First-principles data

At the DFT (LDA) level, the perovskite modification of LaScO$_{3}$ (Pnma phase, (110) film biaxially strained by +2%, pseudocubic setting with a ≤ b) (remark: the same calculation in r2SCAN+rVV10 missed its lab check; r2SCAN+rVV10 missed a lab check of how strain shifts anatase's soft mode) shows a soft-mode frequency along a of 156 cm-1, a soft-mode frequency along b of 156 cm-1, a soft-mode frequency along c of 136 cm-1, a soft-mode share of the ionic permittivity along a of 0.31, a soft-mode share of the ionic permittivity along b of 0.31 and a soft-mode share of the ionic permittivity along c of 0.60.
At the DFT (LDA) level, perovskite CaTiO$_{3}$:Sn (7 Sn_Ti per 8 f.u.) (single SQS realization in space group P$\bar{1}$, no external stress, a ≤ b ≤ c in the pseudocubic frame) (remark: the same calculation in r2SCAN+rVV10 missed its lab check) shows a soft-mode frequency along a of 112 cm-1, a soft-mode frequency along b of 298 cm-1, a soft-mode frequency along c of 298 cm-1, a soft-mode share of the ionic permittivity along a of 0.33, a soft-mode share of the ionic permittivity along b of 0.20 and a soft-mode share of the ionic permittivity along c of 0.17.
At the DFT (LDA) level, the perovskite modification of TbScO$_{3}$ (space group Pnma, zero stress, pseudocubic axes with a ≤ b ≤ c) (remark: the same calculation in r2SCAN+rVV10 missed its lab check) shows a soft-mode frequency along a of 131 cm-1, a soft-mode frequency along b of 174 cm-1, a soft-mode frequency along c of 174 cm-1, a soft-mode share of the ionic permittivity along a of 0.62, a soft-mode share of the ionic permittivity along b of 0.28 and a soft-mode share of the ionic permittivity along c of 0.28.
According to DFT-PBEsol, anatase-structured TiO$_{2}$ ((001) film strained 50% of the way to the lattice of LaNiO3, space group I41/amd, the ideal anatase cell's axes a ≤ b) (remark: the same calculation in r2SCAN+rVV10 missed its lab check; r2SCAN+rVV10 missed a lab check of how strain shifts anatase's soft mode) has a soft-mode frequency along a of 218 cm-1, a soft-mode frequency along b of 218 cm-1, a soft-mode frequency along c of 329 cm-1, a soft-mode share of the ionic permittivity along a of 0.85, a soft-mode share of the ionic permittivity along b of 0.85 and a soft-mode share of the ionic permittivity along c of 1.
According to DFT-PBEsol, perovskite SrTiO$_{3}$:Ba (3 Ba_Sr per 4 f.u.) (lowest arrangement found, (001) film at 0% biaxial strain, space group Pm, pseudocubic axes a ≤ b) (remark: the same calculation in r2SCAN+rVV10 missed its lab check; for one orientation of the dopants; the cell is polar, so this may be a frozen ferroelectric's response; r2SCAN+rVV10 missed a lab check of how strain shifts anatase's soft mode; omits the quantum motion that keeps real SrTiO3 non-polar) has a soft-mode frequency along a of 155 cm-1, a soft-mode frequency along b of 155 cm-1, a soft-mode frequency along c of 157 cm-1, a soft-mode share of the ionic permittivity along a of 0.23, a soft-mode share of the ionic permittivity along b of 0.23 and a soft-mode share of the ionic permittivity along c of 0.32.
At the DFT (LDA) level, anatase TiO2 with 1 Y for Ti and 1 Cl for O in 16 formula units (lowest arrangement found, stress-free, space group Pm, the ideal anatase cell's axes a ≤ b) (remark: the same calculation in r2SCAN+rVV10 missed its lab check; the cell is polar, so this may be a frozen ferroelectric's response; its symmetry isn't settled; one mode may be slightly unstable) shows a soft-mode frequency along a of 261 cm-1, a soft-mode frequency along b of -20 cm-1, a soft-mode frequency along c of 329 cm-1, a soft-mode share of the ionic permittivity along a of 0.27, a soft-mode share of the ionic permittivity along b of 0.46 and a soft-mode share of the ionic permittivity along c of 0.13.
According to r2SCAN+rVV10, TiO$_{2}$ (anatase, 8 f.u.) with Ti partially replaced by 2 Al and 2 Ta (lowest-energy config. found, stress σ = 0, s.g. C222, ideal anatase axes a ≤ b) (remark: this method missed its lab check) has a soft-mode frequency along a of 226 cm-1, a soft-mode frequency along b of 226 cm-1, a soft-mode frequency along c of 371 cm-1, a soft-mode share of the ionic permittivity along a of 0.27, a soft-mode share of the ionic permittivity along b of 0.27 and a soft-mode share of the ionic permittivity along c of 0.77.
According to DFT (LDA), rutile TiO$_{2}$ with 1 Ti replaced by Al and 1 O by F in a supercell of 8 formula units (lowest-energy arrangement considered, +2% biaxial epitaxial strain, (001) film, space group Cm, No. 8, ideal rutile axes ordered a ≤ b) (remark: the same calculation in r2SCAN+rVV10 missed its lab check; the cell is polar, so this may be a frozen ferroelectric's response; r2SCAN+rVV10 missed a lab check of how strain shifts anatase's soft mode; undoped rutile TiO2 comes out much too soft) has a soft-mode frequency along a of 94 cm-1, a soft-mode frequency along b of 94 cm-1, a soft-mode frequency along c of 111 cm-1, a soft-mode share of the ionic permittivity along a of 0.15, a soft-mode share of the ionic permittivity along b of 0.15 and a soft-mode share of the ionic permittivity along c of 0.69.
According to r2SCAN+rVV10, perovskite LaLuO3 ((001) film at -1% biaxial strain, space group P21/m, pseudocubic axes a ≤ b) (remark: this method missed its lab check; r2SCAN+rVV10 missed a lab check of how strain shifts anatase's soft mode) has a soft-mode frequency along a of 134 cm-1, a soft-mode frequency along b of 93 cm-1, a soft-mode frequency along c of 134 cm-1, a soft-mode share of the ionic permittivity along a of 0.19, a soft-mode share of the ionic permittivity along b of 0.29 and a soft-mode share of the ionic permittivity along c of 0.17.
At the DFT (LDA) level, rutile TiO$_{2}$ with 2 Ti replaced by Y and 1 oxygen vacancy in a supercell of 24 formula units (most stable configuration found, cell and ions fully relaxed, P1 symmetry, ideal rutile axes (a ≤ b)) (remark: the same calculation in r2SCAN+rVV10 missed its lab check; the rutile cell can't hold a distortion that may lower it; the cell is polar, so this may be a frozen ferroelectric's response; undoped rutile TiO2 comes out much too soft) shows a soft-mode frequency along a of 40 cm-1, a soft-mode frequency along b of 26 cm-1, a soft-mode frequency along c of 40 cm-1, a soft-mode share of the ionic permittivity along a of 0.16, a soft-mode share of the ionic permittivity along b of 0.12 and a soft-mode share of the ionic permittivity along c of 0.32.
At the DFT (LDA) level, TiO$_{2}$ (anatase, 8 f.u.) with Ti partially replaced by 1 La and 1 V (energetically most favorable arrangement found, no external stress, Cm space group, axes of the anatase parent cell with a ≤ b) (remark: the same calculation in r2SCAN+rVV10 missed its lab check; functionals give different space groups; the cell is polar, so this may be a frozen ferroelectric's response) shows a soft-mode frequency along a of 80 cm-1, a soft-mode frequency along b of 75 cm-1, a soft-mode frequency along c of 205 cm-1, a soft-mode share of the ionic permittivity along a of 0.16, a soft-mode share of the ionic permittivity along b of 0.34 and a soft-mode share of the ionic permittivity along c of 0.21.
According to DFT (LDA), (Sc, F) co-doped anatase TiO$_{2}$ (1 Sc_Ti + 1 F_O in 16 f.u.) (zero-stress geometry, most favorable configuration found, SG Pmm2, directions from the ideal anatase cell, a ≤ b) (remark: the same calculation in r2SCAN+rVV10 missed its lab check) has a soft-mode frequency along a of 248 cm-1, a soft-mode frequency along b of 171 cm-1, a soft-mode frequency along c of 331 cm-1, a soft-mode share of the ionic permittivity along a of 0.55, a soft-mode share of the ionic permittivity along b of 0.18 and a soft-mode share of the ionic permittivity along c of 0.38.
According to r2SCAN+rVV10, perovskite SrTiO$_{3}$:Ba (4 Ba_Sr per 8 f.u.) (one quasi-random cell, (001) film at -1% biaxial strain, space group P42mc, pseudocubic axes a ≤ b) (remark: this method missed its lab check; for one orientation of the dopants; the cell is polar, so this may be a frozen ferroelectric's response; r2SCAN+rVV10 missed a lab check of how strain shifts anatase's soft mode; omits the quantum motion that keeps real SrTiO3 non-polar) has a soft-mode frequency along a of 74 cm-1, a soft-mode frequency along b of 74 cm-1, a soft-mode frequency along c of 165 cm-1, a soft-mode share of the ionic permittivity along a of 0.96, a soft-mode share of the ionic permittivity along b of 0.96 and a soft-mode share of the ionic permittivity along c of 0.27.
At the DFT-PBEsol level, the Ruddlesden–Popper (RP) compound Ba$_{2}$TiO$_{4}$ ((001) film at +2% biaxial strain, space group Cmcm, the ideal Ruddlesden-Popper cell's axes a ≤ b) (remark: the same calculation in r2SCAN+rVV10 missed its lab check; r2SCAN+rVV10 missed a lab check of how strain shifts anatase's soft mode) shows a soft-mode frequency along a of 128 cm-1, a soft-mode frequency along b of 128 cm-1, a soft-mode frequency along c of 183 cm-1, a soft-mode share of the ionic permittivity along a of 0.45, a soft-mode share of the ionic permittivity along b of 0.45 and a soft-mode share of the ionic permittivity along c of 0.51.
At the DFT (LDA) level, TiO$_{2}$ in the rutile structure ((101) film at +3% biaxial strain, space group P1, the ideal rutile cell's axes) (remark: the same calculation in r2SCAN+rVV10 missed its lab check; r2SCAN+rVV10 missed a lab check of how strain shifts anatase's soft mode; undoped rutile TiO2 comes out much too soft) shows a soft-mode frequency along a of 82 cm-1, a soft-mode frequency along b of 85 cm-1, a soft-mode frequency along c of 82 cm-1, a soft-mode share of the ionic permittivity along a of 0.63, a soft-mode share of the ionic permittivity along b of 0.28 and a soft-mode share of the ionic permittivity along c of 0.79.
According to r2SCAN+rVV10, a (001) SrO/BaO superlattice in the rock-salt structure (3/1 cation-plane stacking, stress-free, P4/mmm, pseudocubic a ≤ b) (remark: this method missed its lab check) has a soft-mode frequency along a of 166 cm-1, a soft-mode frequency along b of 166 cm-1, a soft-mode frequency along c of 99 cm-1, a soft-mode share of the ionic permittivity along a of 0.82, a soft-mode share of the ionic permittivity along b of 0.82 and a soft-mode share of the ionic permittivity along c of 0.80.
According to r2SCAN+rVV10, anatase TiO2 with 4 Sc for Ti and 2 O vacancies in 8 formula units (lowest arrangement found, stress-free, space group C2/m, the ideal anatase cell's axes a ≤ b) (remark: this method missed its lab check; the anatase cell is partly reconstructed) has a soft-mode frequency along a of 152 cm-1, a soft-mode frequency along b of 323 cm-1, a soft-mode frequency along c of 323 cm-1, a soft-mode share of the ionic permittivity along a of 0.13, a soft-mode share of the ionic permittivity along b of 0.39 and a soft-mode share of the ionic permittivity along c of 0.28.
At the r2SCAN+rVV10 level, In-doped, O-deficient anatase TiO$_{2}$ (2 In_Ti + 1 V_O in 8 f.u.) (lowest-energy config. found, stress σ = 0, s.g. P1, ideal anatase axes a ≤ b) (remark: this method missed its lab check; the anatase cell is probably only metastable; the anatase cell is partly reconstructed) shows a soft-mode frequency along a of 231 cm-1, a soft-mode frequency along b of 127 cm-1, a soft-mode frequency along c of 231 cm-1, a soft-mode share of the ionic permittivity along a of 0.10, a soft-mode share of the ionic permittivity along b of 0.20 and a soft-mode share of the ionic permittivity along c of 0.10.
At the DFT (LDA) level, (Y + P)-doped rutile TiO$_{2}$ (8-f.u. cell, Ti sites substituted with 1 Y and 1 P) (most stable configuration found, cell and ions fully relaxed, P1 symmetry, ideal rutile axes (a ≤ b)) (remark: the same calculation in r2SCAN+rVV10 missed its lab check; the cell is polar, so this may be a frozen ferroelectric's response; undoped rutile TiO2 comes out much too soft) shows a soft-mode frequency along a of 89 cm-1, a soft-mode frequency along b of 89 cm-1, a soft-mode frequency along c of 189 cm-1, a soft-mode share of the ionic permittivity along a of 0.16, a soft-mode share of the ionic permittivity along b of 0.13 and a soft-mode share of the ionic permittivity along c of 0.16.
According to DFT (LDA), rutile TiO$_{2}$ with 1 Ti replaced by Mg and 1 oxygen vacancy in a supercell of 8 formula units (lowest-energy arrangement considered, 0% biaxial epitaxial strain, (110) film, space group Cm, No. 8, ideal rutile axes ordered a ≤ b) (remark: the same calculation in r2SCAN+rVV10 missed its lab check; for one orientation of the dopants; the cell is polar, so this may be a frozen ferroelectric's response; r2SCAN+rVV10 missed a lab check of how strain shifts anatase's soft mode; undoped rutile TiO2 comes out much too soft) has a soft-mode frequency along a of 91 cm-1, a soft-mode frequency along b of 91 cm-1, a soft-mode frequency along c of 120 cm-1, a soft-mode share of the ionic permittivity along a of 0.12, a soft-mode share of the ionic permittivity along b of 0.12 and a soft-mode share of the ionic permittivity along c of 0.11.
At the DFT (LDA) level, Sn-substituted anatase TiO$_{2}$ (3 Sn on Ti sites per 8 formula units) (SG P2, 1 SQS cell, unstressed, ideal-anatase axes a ≤ b) (remark: the same calculation in r2SCAN+rVV10 missed its lab check) shows a soft-mode frequency along a of 123 cm-1, a soft-mode frequency along b of 123 cm-1, a soft-mode frequency along c of 308 cm-1, a soft-mode share of the ionic permittivity along a of 0.19, a soft-mode share of the ionic permittivity along b of 0.19 and a soft-mode share of the ionic permittivity along c of 0.28.
At the DFT-PBEsol level, rutile TiO$_{2}$ with 2 Ti replaced by Ga and 1 oxygen vacancy in a supercell of 8 formula units (most energetically favorable configuration examined, (101) film epitaxially constrained to the RuO$_{2}$ lattice, symmetry P1, ideal rutile parent-cell axes) (remark: the same calculation in r2SCAN+rVV10 missed its lab check; for one orientation of the dopants; r2SCAN+rVV10 missed a lab check of how strain shifts anatase's soft mode; undoped rutile TiO2 comes out much too soft) shows a soft-mode frequency along a of 66 cm-1, a soft-mode frequency along b of 66 cm-1, a soft-mode frequency along c of 133 cm-1, a soft-mode share of the ionic permittivity along a of 0.24, a soft-mode share of the ionic permittivity along b of 0.18 and a soft-mode share of the ionic permittivity along c of 0.22.
At the DFT-PBEsol level, MgO in the rock-salt structure with Be occupying 4 of the 16 Mg sites in the cell (1 SQS cell, (111) film, biax. strain +2%, sp. gr. P1, a$_{pc}$ ≤ b$_{pc}$ ≤ c$_{pc}$) (remark: the same calculation in r2SCAN+rVV10 missed its lab check; for one orientation of the dopants; r2SCAN+rVV10 missed a lab check of how strain shifts anatase's soft mode) shows a soft-mode frequency along a of 368 cm-1, a soft-mode frequency along b of 261 cm-1, a soft-mode frequency along c of 416 cm-1, a soft-mode share of the ionic permittivity along a of 0.08, a soft-mode share of the ionic permittivity along b of 0.08 and a soft-mode share of the ionic permittivity along c of 0.11.
According to DFT (LDA), TiO$_{2}$ (anatase, 8 f.u.) with Ti partially replaced by 2 Al and 1 Mo (energetically most favorable arrangement found, no external stress, Cm space group, axes of the anatase parent cell with a ≤ b) (remark: the same calculation in r2SCAN+rVV10 missed its lab check) has a soft-mode frequency along a of 211 cm-1, a soft-mode frequency along b of 318 cm-1, a soft-mode frequency along c of 258 cm-1, a soft-mode share of the ionic permittivity along a of 0.23, a soft-mode share of the ionic permittivity along b of 0.19 and a soft-mode share of the ionic permittivity along c of 0.17.